Computed values

O vacancy with added NH near the interface of Si4O5N2 on Si(001), 0.3 Å into the amorphous Si4O5N2 from interface 1
functional: HSE06
remark: one site in one model; one charge is only metastable; the passivant doesn't stay bonded at the defect; this method missed its lab check
trap energy E_T − E_V for the 0/-1 transition, referenced to the Si valence band: 3.82 eV

an O vacancy near the interface of Hf0.5Zr0.5O2/SiO2 on Si(001), 2.2 Å into the amorphous SiO2 from interface 1, the upper (001) face of Si against SiO2, at a site bonded to 2 Si
functional: HSE06
remark: one site in one model; one charge is only metastable; not converged with the cell's size; this method missed its lab check
trap energy E_T − E_V for the +1/0 transition, referenced to the Si valence band: -0.87 eV
separation of the Si conduction-band bottom from the +1/0 charge-state transition level, E_CBM − ε: 2.00 eV
(+1/0) charge transition level above the a-SiO2 VBM: 2.92 eV
thermodynamic transition level (+1/0), energy below the conduction band minimum of amorphous SiO2: 4.55 eV
(+1/0) charge transition level above the a-Hf0.5Zr0.5O2 VBM: 2.23 eV
thermodynamic transition level (+1/0), energy below the conduction band minimum of amorphous Hf0.5Zr0.5O2: 3.08 eV

a Si vacancy near the interface of SiO2 on Si(001) (model 3), 2.0 Å into the Si from interface 2, at a site bonded to 4 Si
functional: TASK
remark: one site in one model; one charge is only metastable; the defect moves or rebonds away from this site; includes a wider rearrangement of the stack; not converged with the cell's size; the same calculation in HSE06 missed its lab check
trap energy E_T − E_V for the +1/0 transition, referenced to the Si valence band: -1.56 eV
trap energy E_T − E_V for the 0/-1 transition, referenced to the Si valence band: 1.13 eV
trap energy E_T − E_V for the 0/-2 transition, referenced to the Si valence band: 1.24 eV
trap energy E_T − E_V for the -1/-2 transition, referenced to the Si valence band: 1.35 eV

O vacancy near the interface in HfO2/SiO2/Si(001), 0.1 Å into the amorphous SiO2 from interface 2, the first interface of SiO2 with HfO2, at a site bonded to 2 Hf + 1 Si
functional: TASK
remark: one site in one model; not converged with the cell's size; the same calculation in HSE06 missed its lab check
trap energy E_T − E_V for the +2/0 transition, referenced to the Si valence band: 0.31 eV

N(Si)2 dangling-bond defect near the Si(001)/Si3N4 interface, 0.7 Å into the Si from interface 1
functional: r2SCAN
remark: one site in one model; one charge is only metastable; the same calculation in HSE06 failed its lab check
trap energy E_T − E_V for the +1/-1 transition, referenced to the Si valence band: -0.26 eV

near-interface H interstitial in HfO2/Si(001), 0.9 Å into the Si from interface 1, the upper (001) face of Si against HfO2, bonded to 1 O at charge +1, bonded to 1 Si at charge -1
functional: HISS
remark: one site in one model; one charge is only metastable; the same calculation in HSE06 missed its lab check
trap energy E_T − E_V for the 0/-1 transition, referenced to the Si valence band: -0.02 eV

an N dangling bond (backed by two Si) with added H near the interface of Si2N2O on Si(001), 0.4 Å into the amorphous Si2N2O from interface 1
functional: HISS
remark: one site in one model; one charge is only metastable; a lower structure may be missing; its depth differs with its charge; the same calculation in HSE06 missed its lab check
trap energy E_T − E_V for the +2/0 transition, referenced to the Si valence band: -0.12 eV